* polar o-Hf0.5Zr0.5O2 co-doped with cation-site Gd (6.25%) and anion-site F (3.12%), fully relaxed (zero stress), one Hf15Zr15Gd2O62F2 SQS realization, single ferroelectric domain, Voigt axes 1 ∥ long lattice vector and 3 ∥ P counted from fluorite: r²SCAN+rVV10 (remark: not checked against measurements) piezoelectric constant e33 -1.52 C/m2, piezoelectric constant e31 -1.54 C/m2, piezoelectric constant e32 -1.62 C/m2, piezoelectric constant e15 -0.24 C/m2, piezoelectric constant e24 0.68 C/m2